La3Mg3Ir (Fd-3m); r2SCAN; D(EF) 0.87 per eV per atom
Co4Ni7Pt (P-1); r2SCAN; B0 222 GPa
RuSe2 (No. 11); r2SCAN+rVV10 shifted to the HSE06 gap; calculated absorption onset energy minus bandgap 0.27 eV; threshold energy for direct absorption of 10 per micrometer 1.33 eV; direct optical absorption coefficient α at λ = 589 nm 45 per μm; photovoltaic efficiency limit of a 0.5 μm film from direct optical transitions 9.8 %
Y2At3 (No. 12); r2SCAN+rVV10; nearest-neighbour bond length d(Y–At) 3.12 Å
CsCuUSe3 (No. 63); r2SCAN+rVV10; saturation magnetization 0.13 T
RhPtSn4 (P4/mmm); r2SCAN; nearest-neighbour bond length d(Rh–Sn) 2.75 Å; nearest-neighbour bond length d(Pt–Sn) 2.79 Å
K3Pr2AcS6 (No. 12); r2SCAN+rVV10; nearest-neighbour bond length d(Pr–S) 2.89 Å; nearest-neighbour bond length d(Ac–S) 2.98 Å; nearest-neighbour bond length d(K–S) 3.18 Å
TiPd5Si (No. 123); r2SCAN; formation energy from the elements -0.69 eV per atom
SrCa2Pt7B2 (R-3m); r2SCAN; formation energy from the elements -0.88 eV per atom
Zr3Ni6Si2 (No. 229); r2SCAN; saturation magnetization 0.068 T; DOS spin polarization at EF 35 %
Cr2NiRu (No. 123); r2SCAN; position of the reflectivity dip 680 nm; R_min at the reflectivity dip 59 %
Mg2Au6Sn (No. 12); r2SCAN; nearest-neighbour bond length d(Mg–Au) 2.79 Å; nearest-neighbour bond length d(Au–Sn) 2.87 Å
HfFeIrSn (No. 216); r2SCAN; Sn 5s PDOS per atom integrated over occupied states 1.3; occupied Sn 5s band center relative to the Fermi level -8.99 eV; Sn 5p PDOS per atom integrated over occupied states 3.0; occupied Sn 5p band center relative to the Fermi level -4.27 eV
Ag4Te2SeS5 (No. 38); r2SCAN+rVV10; formation energy from the elements 0.00 eV per atom
La2ZrIr4Ga3 (P-4m2); r2SCAN; reflectivity for light of wavelength 450 nm 48 %; reflectivity for light of wavelength 550 nm 48 %; reflectivity for light of wavelength 633 nm 47 %; reflectivity for light of wavelength 650 nm 48 %
Li4DyTm3S8 (No. 166); r2SCAN; ΔE(VB1–VB2) 0.03 eV